| Crystal | Symmetry | System | Method | Remark | Result |
|---|---|---|---|---|---|
| triclinic InNbF8(001) surface | P-1, No. 2 | - | band alignment in G0W0 (on r²SCAN's bands) | - | IP (G0W0) 12.92 eV; EA (G0W0, most stable surface) 3.71 eV |
| hexagonal ordered Ga0.25Al0.75N(10-10) surface | P63mc, No. 186 | against: CdTe | band alignment in G0W0 (on r²SCAN's bands) | - | IP (G0W0) 7.46 eV; depth of the G0W0 quasiparticle conduction band edge below the vacuum level 2.08 eV; electron injection barrier from CdTe at the most stable face (G0W0) 2.41 eV; hole barrier height Φh from CdTe (G0W0, most stable facet) 1.17 eV; limiting band-offset barrier for carriers from CdTe (G₀W₀) 1.17 eV |
| orthorhombic DyO(NO3) | Aem2, No. 39 | (100) surface | band alignment in G0W0 (on r²SCAN's bands) | 4f levels left out | IP (G0W0) 9.65 eV; EA (G0W0, most stable surface) 3.72 eV |
| triclinic GeAs2O7(011) surface | P-1, No. 2 | - | band alignment in G0W0 (on r²SCAN's bands) | - | IP (G0W0) 11.51 eV; EA (G0W0, most stable surface) 5.56 eV |
| monoclinic KBiO2(010) surface | C2/c, No. 15 | against: water | G0W0 from r²SCAN, with the vacuum from r²SCAN | - | IP (G0W0) 4.98 eV; depth of the G0W0 quasiparticle conduction band edge below the vacuum level 1.55 eV |
| trigonal Ca4Bi9CdSbO30(0001) surface | P3, No. 143 | - | band alignment in G0W0 (on r²SCAN's bands) | - | IP (G0W0) 9.10 eV; depth of the G0W0 quasiparticle conduction band edge below the vacuum level 6.39 eV |
| PbTiSnO6 | Pca21 | (130) surface | band alignment in G0W0 (on r²SCAN's bands) | - | IP (G0W0) 8.46 eV; EA (G0W0, most stable surface) 5.94 eV |
| monoclinic TiOF2·2H2O(100) surface | P21, No. 4 | - | band alignment in G0W0 (on r²SCAN's bands) | - | IP (G0W0) 9.63 eV; depth of the G0W0 quasiparticle conduction band edge below the vacuum level 3.86 eV |
| CsNaSi2 | I41/acd | (001) surface | band alignment in G0W0 (on r²SCAN's bands) | - | IP (G0W0) 2.80 eV; EA (G0W0, most stable surface) 0.98 eV |